First-principles data

Compound & Symmetry & System & Method & Remark & Result & experiment \\
\hline
Sc3AlN4 & Cmmm & neutral N vacancy (next to 1 Al and 5 Sc), 32-atom cell, from the pure elements & SevenNet-0 (machine-learned potential) & - & formation energy E$_f$ 3.1 eV & - \\
VNbS$_4$ & P$\bar{6}$m2 & - & vdW-DF-C09 & - & electronic density of states near the Fermi level (within about 0.4 eV) 0.601 states/eV per atom; degree of spin polarisation around E$_F$ -11.10 %; highest spin magnetic moment among all atomic sites 0.745 Bohr magnetons & - \\
Na$_2$CuAgCo$_4$O$_8$ & P$\bar{1}$ & - & r²SCAN & - & average distance d$_{avg}$ from Cu to the 6 nearest atoms 2.323 angstrom & - \\
AlN & F-43m & Se substituting for N, 1 in 16 & LDA & doubtful & total spin moment m$_s$ of the cell 0.344 Bohr magnetons; highest spin magnetic moment among all atomic sites 0.004 Bohr magnetons & - \\
CuTaS3 & Pnma & (001) surface, 17.5 Å film & SevenNet-0 (machine-learned potential) & - & surface energy per unit area 0.2 J m⁻² & - \\
H$_4$FeO$_2$Cl$_2$(110) surface & C2/m & t$_{film}$ = 5.8 Å & PBE & - & surface energy per unit area 0.1 J m⁻² & - \\
T′-phase La$_2$CuO$_4$(100) surface & - & t$_{film}$ = 4.0 Å & PBEsol & - & workfunction 4.5 eV & - \\
BN & - & neutral missing nitrogen atom in a sheet, 32-atom supercell & RPBE & - & total spin moment m$_s$ of the cell 1 Bohr magnetons; highest spin magnetic moment among all atomic sites 0.099 Bohr magnetons & - \\
InMnO$_3$ & P6$_3$/mmc & neutral indium antisite on the manganese site, 30-atom supercell & r²SCAN & not the ground state & electronic density of states near the Fermi level (within about 0.4 eV) 0.073 states/eV per atom; degree of spin polarisation around E$_F$ 92.51 %; total spin moment m$_s$ of the cell 20 Bohr magnetons; highest spin magnetic moment among all atomic sites 3.227 Bohr magnetons & - \\
Cu2Sb-type MnAlGe & - & magnesium-on-manganese substitution, x_Mg = 12.5% & PBE & - & electronic density of states near the Fermi level (within about 0.4 eV) 0.447 states/eV per atom; degree of spin polarisation around E$_F$ -13.13 %; total spin moment m$_s$ of the cell 14.07 Bohr magnetons; highest spin magnetic moment among all atomic sites 2.149 Bohr magnetons & - \\
hexagonal NiSe(10$\bar{1}$0) surface & - & t$_{film}$ = 9.5 Å & r²SCAN & - & average distance from each atom to its closest neighbor 2.449 angstrom; film thickness t from the outermost nuclear positions 8.339 angstrom; closest atom–atom distance 2.438 angstrom & - \\
TaSSe & P6$_3$mc & neutral missing sulfur atom, 24-atom cell, μ$_i$ = μ$_i$(pure element) & rev-vdW-DF2 & doubtful: it includes the strain energy of another functional's geometry & formation energy E$_f$ 3.3 eV & - \\
ZnCdTe2 & Pm & - & PBEsol & doubtful & average ε$_∞$ 9.403; n$_∞$ (orientational average) 3.066 & - \\
Ge3Si & C2/m & (100) surface, 19.5 Å film, hydrogen-capped & r²SCAN+rVV10 & - & ionization energy 4.5 eV & - \\
ordered Mg$_{0.5}$Cd$_{0.5}$SnO$_3$ & Cm & - & HSE06+D3(BJ) & - & calculated maximum gap around the Fermi energy 2.687 eV; calculated electronic gap between occupied and empty levels 2.687 eV & - \\
Hf3ZrSe8 & P-3m1 & - & r²SCAN+rVV10 & - & hole effective mass m$_h$* harmonically averaged over directions 0.398 m_e & - \\
ordered Mg$_{0.125}$Zn$_{0.875}$O & P3m1 & fluorine-on-oxygen substitution (site 7 of 8), 1 in every 24 substituted & PW91 & doubtful: it includes the strain energy of another functional's geometry & substitutional energy 0.2 eV & - \\
ordered AlP$_{0.8}$As$_{0.2}$ & I$\bar{4}$ & - & LDA & - & hole effective mass m$_h$* harmonically averaged over directions 0.309 m_e & - \\
theta-Al$_2$O$_3$(001) surface & - & t$_{film}$ = 16.4 Å & PBE & doubtful: it includes the strain energy of another functional's geometry & surface energy per unit area 1.8 J m⁻² & Al2O3 (phase not stated): mean surface energy 0.905 J/m² (polycrystal) \\
ordered Mg$_{0.5}$Zn$_{0.5}$O & Pmn2$_1$ & - & PBE0@PBE & - & calculated energy gap 4.3 eV & Mg0.5Zn0.5O (alloy): band gap 4.5 eV (film, metastable solid solution) \\
ordered Ga$_{1.5}$Al$_{0.5}$O$_3$ & Cm & neutral interstitial oxygen, 30-atom supercell & PBEsol & - & max. displacement of host atoms 0.632 angstrom & - \\
beta-quartz GeO$_2$ & - & - & r²SCAN & - & calculated energy gap 4.0 eV & GeO2 (rutile, P42/mnm): band gap 4.68 eV \\
ordered Hf$_{0.25}$Ti$_{0.75}$N & C2/m & - & PBE & - & volume per atom 10 Å³ per atom & - \\
SnSiO4 & Cmmm & neutral Sn vacancy, 24-atom cell & WC & doubtful: the moment doesn't fit the electron count, so bands are partly filled on this k-mesh & total spin moment m$_s$ of the cell 1.52 Bohr magnetons; highest spin magnetic moment among all atomic sites 0.232 Bohr magnetons & - \\